Computed values

ZnZr₂Mg₂ [I4/mmm] by HSE06 (remark: doubtful: it includes the strain energy of another functional's geometry) → formation energy from the elements -0.08 eV atom⁻¹
PtK₂P₂ [Cmcm] by HSE06 (remark: doubtful: it includes the strain energy of another functional's geometry) → formation energy from the elements -0.63 eV atom⁻¹
NiRhSi₄ [R-3m] by TPSS → formation energy from the elements -0.40 eV atom⁻¹
HfTiSi2S8 [I-4m2] by PET-OMat-S (machine-learned potential) → formation energy from the elements -0.87 eV atom⁻¹
Na3ZnF6 [R3] by r2SCAN → formation energy from the elements -2.55 eV atom⁻¹
Ti₃Zr₂HfN₆ [C2/m] by r2SCAN → formation energy from the elements -1.90 eV atom⁻¹
GaIn₄PAs₄ [Imm2] by r2SCAN+SOC → formation energy from the elements -0.39 eV atom⁻¹
SrSiF₆ [R-3] by r2SCAN → formation energy from the elements -3.77 eV atom⁻¹
Pt₂W [Cmcm] by PBEsol → formation energy from the elements -0.37 eV atom⁻¹
Mo₂VTiN₂ [Imm2] by HSE06 → formation energy from the elements -0.76 eV atom⁻¹
SnCd₄S₅ [Imm2] by PBEsol → formation energy from the elements -0.53 eV atom⁻¹
WAg5 [R32] by SOGGA → formation energy from the elements 0.57 eV atom⁻¹